[r2SCAN] CuGaSi2P4 (I-4), (211) surface: γ_surf = 1.08 J/m^2
[r2SCAN+rVV10] MgH2 (P-3m1): formation enthalpy = -0.20 eV per atom [expt.: MgH2 (P42/mnm): formation enthalpy -75.3 kJ/mol (298.15 K)]
[HSE06] Y₂S₃ (C2/m, #12): calculated direct band gap = 2.27 eV [expt.: Y2S3 (monoclinic, P21/m): band gap 2.58 eV]
[r2SCAN] InZr2TaO8 (P-1): density = 7.56 g/cm3, crystal binding energy relative to isolated atoms = 6.84 eV per atom